MACE-MPA-0 (machine-learned potential) run on Zr8Zn4In3Ga (space group Immm) (remark: doubtful) finished: energy of mixing from Zr2ZnIn and Zr2ZnGa in the I4/mmm structure = 2.231 meV/atom